Computed values

SrCrF5 in C2/c / r²SCAN+U / B/G 2.61 / longitudinal wave velocity 5.45 km s⁻¹ / transverse wave speed cT 2.74 km s⁻¹ / mean sound velocity vm 3.08 km s⁻¹ / Debye temp. 366 K / κL,min 0.97 W/m·K
Y2Au3Ga4Al in P-4m2 / r²SCAN / optical reflectivity R at 450 nm 49 % / optical reflectivity R at 550 nm 54 % / optical reflectivity R at 633 nm 55 % / optical reflectivity R at 650 nm 56 %
KP3O8 in P-3 / r²SCAN shifted to the HSE06 gap / threshold energy for direct absorption of 1 per micrometer 7.99 eV / computed absorption edge offset above Eg 0.71 eV / threshold energy for direct absorption of 10 per micrometer 8.28 eV / direct optical absorption coefficient α at λ = 589 nm 0.00 per μm / photovoltaic efficiency limit of a 0.5 μm film from direct optical transitions 0.0 %
Y3Sc5 in Pmm2 / r²SCAN / Fermi-level density of states 0.93 per eV per atom
LiMgPtSb in F-43m / r²SCAN / number of electrons in occupied 5d states per Pt atom 9.3 / Pt 5d-band center vs. EF (occupied states) -4.45 eV / number of electrons in occupied 5s states per Sb atom 1.7 / Sb 5s-band center vs. EF (occupied states) -11.06 eV / number of electrons in occupied 5p states per Sb atom 4.2 / Sb 5p-band center vs. EF (occupied states) -4.76 eV
Fe2Ni3Ir5 in C2/m / r²SCAN / enthalpy of formation -0.07 eV atom⁻¹
Rb6MgCl8 in Fm-3m / HSE / computed VBM–CBM gap 5.89 eV
Pd5Cu7 in C2/m / r²SCAN / average Bader volume of Pd 15.4 Å3 / average Bader volume of Cu 11.4 Å3
Gd6FeCl10 in P-1 / r²SCAN+rVV10 shifted to the HSE06 gap / refractive index n (λ → ∞) 2.36 / optical dielectric constant 5.58 / real part of the complex refractive index at 589 nm 2.50 / Δn (long-wavelength limit) 0.170 / double refraction for 589 nm light 0.619 / threshold energy for direct absorption of 1 per micrometer 1.04 eV
IrPtCu2 in R-3m / r²SCAN / Ir–Cu nearest-neighbor distance 2.62 angstrom / Pt–Cu nearest-neighbor distance 2.65 angstrom
Ac3US7 in Cmcm / r²SCAN+rVV10 / mean Bader charge on actinium atoms 2.12 e / mean Bader charge on uranium atoms 2.20 e / mean Bader charge on sulfur atoms -1.22 e
La2Pt3AuSi4 in P-4m2 / r²SCAN / N(EF) including spin-orbit coupling 0.42 per eV per atom
KLiBiF6 in P-31c / r²SCAN / number of electrons in occupied 3p states per K atom 6.0 / mean energy of the filled potassium 3p states measured from the valence band edge -11.02 eV / number of electrons in occupied 6s states per Bi atom 1.5 / mean energy of the filled bismuth 6s states measured from the valence band edge -8.19 eV / number of electrons in occupied 6p states per Bi atom 0.9 / mean energy of the filled bismuth 6p states measured from the valence band edge -4.92 eV
ScNiPdAu in I-4m2 / r²SCAN / optical reflectivity R at 450 nm 48 % / optical reflectivity R at 550 nm 55 % / optical reflectivity R at 633 nm 56 % / optical reflectivity R at 650 nm 57 %
ScZnGe in P63/mmc / r²SCAN / modulus of the germanium nuclear quadrupole coupling e²Qq/h 2.97 MHz / highest pure quadrupole resonance frequency of germanium 0.495 MHz
Rh5Ga2Sb in Pbam / r²SCAN / total spin magnetization with SOC 0.17 μB per formula unit
Tl2CdBr2Cl2 in Ama2 / r²SCAN shifted to the HSE06 gap + spin-orbit coupling / refractive index n along [100] at λ = 589 nm 2.16 / index of refraction for b-polarized light (589 nm) 2.12 / refractive index nc at 589 nm 2.14
Ta3AlB4 in Pmmm / r²SCAN / K0 257 GPa
Ba2AuBi3 in Pmm2 / r²SCAN+rVV10 / mean Bader charge on barium atoms 1.31 e / mean Bader charge on gold atoms -0.86 e / mean Bader charge on bismuth atoms -0.59 e
Ti2FePt2CuAl2 in P-4m2 / r²SCAN / Fermi-level density of states 0.48 per eV per atom
HfTcPtAl in F-43m / r²SCAN / Hf–Pt nearest-neighbor distance 2.74 angstrom / Hf–Tc nearest-neighbor distance 2.74 angstrom / Tc–Al nearest-neighbor distance 2.74 angstrom
TaOI2 in C2/m / r²SCAN+rVV10 / elastic constant C44 20.1 GPa / elastic constant C55 18.7 GPa / elastic constant C66 11.3 GPa / elastic constant C15 -3.2 GPa / elastic constant C25 0.0 GPa / elastic constant C35 -15.5 GPa
RbPdH in Cmcm / r²SCAN / Pd–H nearest-neighbor distance 1.73 angstrom / Rb–H nearest-neighbor distance 2.93 angstrom
Mn4CrF10 in R-3m / r²SCAN+U / crystallographic density Dx 4.42 g/cm³